Computed values

formula & system & method & remark & removal energy (at the easiest site found, with any ligands taken from the surface) [eV] \\
\hline
AlN(10-10), with one F on each top Al and one H on each top N, after replacing 3.2 N per nm² by 3 F each & removal of one surface atom as AlF3(g), 0.93 nm^2 surface supercell & HSE06//r2SCAN+rVV10 & not checked against measurements; a rebuilt layer, which a real surface needn't reach; an upper bound & 1.60 \\
rearranged model of amorphous InGaZnO$_{4}$ with OH termination in which fluorine replaces 6.9 OH groups per square nanometer & removal of one surface atom as GaF3(g), 1.16 nm^2 surface supercell & rev-vdW-DF2//r2SCAN+rVV10 & not checked against measurements; an upper bound; one patch of a glass that a learned potential made & 5.33 \\
H/Si(111), coverage 10.4 H nm⁻², adsorbed on the clean 2×2 adatom/rest-atom reconstruction & removal of one surface atom as SiH3(g), 1.53 nm^2 surface supercell & rev-vdW-DF2//r2SCAN+rVV10 & not checked against measurements; a rebuilt layer, which a real surface needn't reach; an upper bound & 3.07 \\
fluorinated monoclinic ZrO$_{2}$(001) with 7.5 bridging fluorine atoms per nm², after adsorbing 7.5 HF molecules per nm² & removal of one surface atom as H2O(g), 1.07 nm^2 surface supercell & HSE06//r2SCAN+rVV10 & not checked against measurements; a rebuilt layer, which a real surface needn't reach; an upper bound & 0.72 \\
bare Al(111) following fluorine adsorption, 4.8 × 10¹⁴ cm⁻² F added & removal of one surface atom as AlF(g), 0.83 nm^2 surface supercell & r2SCAN+rVV10 & not checked against measurements; a rebuilt layer, which a real surface needn't reach; an upper bound & 2.98 \\
O-precovered Mo(110) (θ_O = 0.5 ML, 2×1, threefold hollows) after F adsorption to a coverage of 14.3 nm⁻² & removal of one surface atom as MoO2F2(g), 1.12 nm^2 surface supercell & RPBE//r2SCAN+rVV10 & not checked against measurements; a rebuilt layer, which a real surface needn't reach; an upper bound & 1.33 \\
initially bare cubic TaN(100), after replacing 2.6 N per nm² by O & removal of one surface atom as TaO2(g), 0.77 nm^2 surface supercell & RPBE//r2SCAN+rVV10 & not checked against measurements; a rebuilt layer, which a real surface needn't reach; an upper bound; r2SCAN+rVV10's magnetism here may be an artefact; the starting surface has a lower form & 5.23 \\
initially bare Cu(111), after adsorbing 13.7 F per nm² & removal of one surface atom as CuF2(g), 0.66 nm² cell & RPBE//r2SCAN+rVV10 & not checked against measurements; a rebuilt layer, which a real surface needn't reach; an upper bound & 1.84 \\